{"formula": "TiMo3C2N2", "sg": "P-6m2", "xc": "r²SCAN", "unit-cell edge length a [Å]": 2.902, "unit-cell parameter c [Å]": 11.29}